Computed values

At the DFT-PBEsol level, BaSrZr2O6 (P4/mmm) (+2.25% shear strain between [100] and [001]) shows an average electron effective mass of 0.49 m_e.

According to DFT-PBEsol, Hf₂O₈TiZr (P4̄2m) (+1.2% biaxial strain in the (001) plane) (remark: doubtful) has an average electron effective mass of 2.58 m_e.

At the WC level, Zn2SeTe (P3m1) shows an average electron effective mass of 0.08 m_e.

At the DFT (LDA) level, RbKTe3 (Cmc21) shows an average electron effective mass of 0.52 m_e.

According to DFT-PBEsol, Al₂As₄InSc (P3m1) (+1.5% biaxial strain in the (0001) plane) has an average electron effective mass of 0.77 m_e.

According to DFT-PBEsol, GaMgO₄Sc (R3m) (+1.6% biaxial strain in the (0001) plane, other dimensions held) has an average electron effective mass of 0.40 m_e.

According to DFT-PBEsol, O₆PbSnTi₂ (P4/mmm) (at 3 GPa) (remark: doubtful) has an average electron effective mass of 0.64 m_e.

According to revTPSS, Hf2Si3C5 (R3m) has an average electron effective mass of 0.69 m_e.

At the DFT-r2SCAN level, O₅SnW (Cm) (at 5 GPa) shows an average electron effective mass of 1.85 m_e.

According to DFT-r2SCAN, SeSn (Cmcm) (-1% uniaxial strain along [100]) has an average electron effective mass of 0.22 m_e.

According to DFT-PBEsol, Ta3N5 (Imm2) (remark: doubtful) has an average electron effective mass of 0.43 m_e.

According to PBE+D3(BJ), InGaAl4P6 (C222) (remark: doubtful) has an average electron effective mass of 0.37 m_e.

At the LAK level, Ca2SbH (P-6m2) (at 6 GPa) shows an average electron effective mass of 1.12 m_e.

At the DFT-PBEsol level, BaCaO₆Ti₂ (Pm) shows an average electron effective mass of 0.66 m_e.

According to DFT-PBEsol, Ba₃S₅Sn (I4/mcm) has an average electron effective mass of 0.64 m_e.

According to DFT (LDA), CuH₂Li (R3̄m) (started as C2/m) has an average electron effective mass of 0.15 m_e.